Simulation summary

formula	system	method	remark	⟨σ_ion v⟩ for Maxwellian electrons at kT_e = 2 eV [m³/s]	⟨σ_ion v⟩ for Maxwellian electrons at kT_e = 3 eV [m³/s]	⟨σ_ion v⟩ for Maxwellian electrons at kT_e = 5 eV [m³/s]	⟨σ_ion v⟩ for Maxwellian electrons at kT_e = 10 eV [m³/s]
gaseous PMe2(NHMe)	name: dimethyl(methylamino)phosphine	binary-encounter-Bethe (BEB) theory on Hartree-Fock orbitals with an ωB97M-V threshold	not checked against measurements	5.3e-16	3.6e-15	2.1e-14	1e-13
gaseous Si(NHSiMe3)	name: (trimethylsilylamido)silicon	binary-encounter-Bethe (BEB) theory on Hartree-Fock orbitals with an ωB97M-V threshold	not checked against measurements	1.5e-15	7.1e-15	3.3e-14	1.4e-13
gaseous SiH2ClI	name: chloroiodosilane	binary-encounter-Bethe (BEB) theory on Hartree-Fock orbitals with an ωB97M-V threshold	not checked against measurements	4.5e-16	3.5e-15	2.1e-14	9.8e-14
gaseous Hf(NH2)2	name: diamidohafnium	binary-encounter-Bethe (BEB) theory on Hartree-Fock orbitals with an ωB97M-V threshold	not checked against measurements; Hartree-Fock's electronic state may differ from DFT's; the spin-orbit correction may lower a closed shell slightly too much	1.9e-15	8.1e-15	3.1e-14	1.1e-13
gaseous Cu(acac)(NCMe)	name: (acetonitrile)(acetylacetonato)copper	binary-encounter-Bethe (BEB) theory on Hartree-Fock orbitals with an ωB97M-V threshold	not checked against measurements; its ionization threshold is unsure; Hartree-Fock's electronic state may differ from DFT's	1e-15	5.5e-15	2.9e-14	1.5e-13
gaseous AlH3(PMe3)	name: trihydrido(trimethylphosphine)aluminium	binary-encounter-Bethe (BEB) theory on Hartree-Fock orbitals with an ωB97M-V threshold	not checked against measurements	6.8e-16	4.8e-15	2.8e-14	1.3e-13
gaseous SiMe3(OAc)	name: (acetato)trimethylsilane	binary-encounter-Bethe (BEB) theory on Hartree-Fock orbitals with an ωB97M-V threshold	not checked against measurements	2.8e-16	2.6e-15	1.9e-14	1.1e-13
gaseous SiH2(CF3)	name: dihydrido(trifluoromethyl)silicon	binary-encounter-Bethe (BEB) theory on Hartree-Fock orbitals with an ωB97M-V threshold	not checked against measurements	1.4e-16	1.1e-15	7.2e-15	4.2e-14
gaseous Mo(allyl)(CO)2	name: (allyl)dicarbonylmolybdenum	binary-encounter-Bethe (BEB) theory on Hartree-Fock orbitals with an ωB97M-V threshold	not checked against measurements; Hartree-Fock's electronic state may differ from DFT's; a ground state's spin is unsure	9.8e-16	5.7e-15	2.9e-14	1.3e-13
gaseous SbH2I	name: dihydridoiodoantimony	binary-encounter-Bethe (BEB) theory on Hartree-Fock orbitals with an ωB97M-V threshold	not checked against measurements	6.3e-16	4.4e-15	2.4e-14	1e-13
gaseous PBr3	name: phosphorus tribromide	binary-encounter-Bethe (BEB) theory on Hartree-Fock orbitals with an ωB97M-V threshold	not checked against measurements	4.1e-16	3.5e-15	2.3e-14	1.1e-13
gaseous Mn(CO)2	name: dicarbonylmanganese	binary-encounter-Bethe (BEB) theory on Hartree-Fock orbitals with an ωB97M-V threshold	not checked against measurements; Hartree-Fock's electronic state may differ from DFT's	9.6e-16	4.1e-15	1.6e-14	6.6e-14